DFT results

| compound | space group | case | theory | result | experiment |
|---|---|---|---|---|---|
| 2H-ZnS | - | - | hybrid DFT (HSE06) | calculated smallest direct gap 3.323 eV | band gap = 3.91 eV (2H, 2 K, gap at Gamma) |
| PbTaGe$_{2}$ | P-4m2, #115 | - | PW91 | density of states within about 0.2 eV of the Fermi level 0.611 states/eV per atom; mean Fermi velocity 4.724 10⁵ m/s | - |
| BaHfTi2O7 | Imma | - | DFT (r2SCAN) | density 6.415 g/cm³; mean distance to the nearest neighbour 2.017 Å; lattice constant a 6.894 Å; lattice constant b 7.394 Å; lattice constant c 10.63 Å; mean distance from the Hf site to its 2 nearest neighbours 2.004 Å | - |
| BiSbSe$_{3}$ | - | freestanding sheet, -2% in-plane biaxial strain | DFT-PBEsol | ionization energy 5.4 eV | - |